formula  system  functional  remark  result
clean ZrN(100) surface  ordered monolayer of the thiol C12H26S (R-SH → RS* + ½ H2, R = dodecyl), packing density 3.18 molecules/nm², 1 per supercell  optB88-vdW on rev-vdW-DF2 geometries  this kind of calculation missed its lab check; such changes were mostly too negative; noisy by about 0.05 eV  change in work function after coating (Δφ) 0.87 eV
bare Ta(110)  ordered monolayer of the carboxylic acid C9H18O2 (R-COOH → RCOO* + ½ H2, R = octyl), 5.21 molecules per nm², 2 per cell  optB88-vdW on rev-vdW-DF2 geometries  this kind of calculation missed its lab check; such changes were mostly too negative; noisy by about 0.05 eV; a carboxylate has bent over, and binds through its carbon too  change in work function after coating (Δφ) -1.23 eV
Au(111) (clean surface)  ordered monolayer of the alkyne C6H10 (R-C≡CH → RCC* + ½ H2, R = butyl), packing density 5.49 molecules/nm², 2 per supercell  r2SCAN+rVV10 on rev-vdW-DF2 geometries  this kind of calculation missed its lab check; such changes were mostly too negative; without the herringbone reconstruction  change in work function after coating (Δφ) -2.24 eV
Si(111) with a full monolayer of atomic H in atop positions  ordered monolayer of the alkene C13H27N (Si-H* + R-CH=CH2 → Si-CH2CH2R*, R = 11-aminoundecyl), packing density 5.21 molecules/nm², 2 per supercell  optB88-vdW on rev-vdW-DF2 geometries  this kind of calculation missed its lab check; such changes were mostly too negative  work function shift relative to the uncoated surface, from the vacuum potential step in the absence of band bending -1.69 eV